Crystal & Symmetry & Case & Method & Remark & Result \\
\hline
monoclinic tantalum pentoxide & C2/m & ε_[001] = +2.4%, uniaxial & HSE06 & doubtful & hole mass (harmonic mean over directions) 1.265 m_e \\
monoclinic C5FeS5 & C2/c & - & r2SCAN & - & hole mass (harmonic mean over directions) 2.041 m_e \\
monoclinic C8H10N2 & P21/c & - & PBEsol+D3(BJ) & - & hole mass (harmonic mean over directions) 1.684 m_e \\
hexagonal LaSH & P-6m2 & at 12 gigapascals & PBEsol & - & hole mass (harmonic mean over directions) 0.372 m_e \\
triclinic C10H4O2S4 & P-1 & - & r²SCAN+rVV10 & - & hole mass (harmonic mean over directions) 3.033 m_e \\
Pb2Y2ZnW2O12 & R-3 & +1% biaxial strain in the (0001) plane & r2SCAN & - & hole mass (harmonic mean over directions) 0.980 m_e; energy relative to the unstrained cell 2.173 meV/atom; mean in-plane stress, positive in tension 2.905 GPa \\
monoclinic C16H28CuN2O2 & C2/c & (100)-plane biaxial strain: -0.75% & r²SCAN+D3(BJ) & doubtful & hole mass (harmonic mean over directions) 5.727 m_e \\
C5H5NO3S & P21/c & at 3 GPa & rMS-RPBEl & doubtful & hole mass (harmonic mean over directions) 8.332 m_e \\
C8H18N4O6 & P21/c & - & r²SCAN+D3(BJ) & doubtful & hole mass (harmonic mean over directions) 6.642 m_e \\
trigonal HfS2O6 & P-3m1 & - & rev-vdW-DF2 & - & hole mass (harmonic mean over directions) 1.792 m_e; median energy of the optical transitions 8.129 eV \\
monoclinic PdPtSn2S6 & Cm & - & rev-vdW-DF2 & - & hole mass (harmonic mean over directions) 1.234 m_e \\
tetragonal Li2RaGeSe4 & I-42m & -2.4% [100] uniaxial strain, lateral dimensions fixed & PBEsol & - & hole mass (harmonic mean over directions) 0.757 m_e; energy relative to the unstrained cell 3.183 meV/atom; uniaxial stress, positive in tension -1.604 GPa \\
cubic double perovskite BYNO & - & under biaxial strain of +2.4% in the (001) plane, other dimensions fixed & r2SCAN & doubtful & hole mass (harmonic mean over directions) 1.518 m_e \\
monoclinic CsAlTe2 & C2/c & - & SCAN & - & hole mass (harmonic mean over directions) 0.922 m_e \\
rhombohedral lithium scandate & R-3m & - & mBJ & doubtful & hole mass (harmonic mean over directions) 1.451 m_e \\
K2CdCl2Br2 & I4/mmm & - & LDA+U & doubtful & hole mass (harmonic mean over directions) 1.458 m_e \\
RbLaSe2 & R-3m & - & PBEsol & - & hole mass (harmonic mean over directions) 0.596 m_e; shear modulus (Hill average) 19.83 GPa; Young's modulus (Hill average) 49.96 GPa; elastic constant C11 67.07 GPa; elastic constant C12 20.46 GPa \\
Ag2MgSiO4 & I-4 & at 2 GPa & TASK & doubtful & hole mass (harmonic mean over directions) 2.440 m_e \\
MgZnO2 & Cm & +0.8% biaxial strain in the (001) plane & r2SCAN & doubtful & hole mass (harmonic mean over directions) 1.029 m_e \\
C16H10HgN4O2 & P-1 & - & LDA & - & hole mass (harmonic mean over directions) 1.688 m_e \\
Sn3S2Se4 & P3m1 & - & GLLB-SC & - & hole mass (harmonic mean over directions) 0.626 m_e \\
trigonal PbCd2S3 & P3m1 & - & PBEsol & doubtful & hole mass (harmonic mean over directions) 1.338 m_e \\
tetragonal Mg3Hg2Se5 & I-4m2 & - & MS1 & - & hole mass (harmonic mean over directions) 0.386 m_e \\
monoclinic In3Ga2AlP6 & Pm & shear strain of +2.25% between the [010] and [100] directions & rSCAN & - & hole mass (harmonic mean over directions) 0.252 m_e \\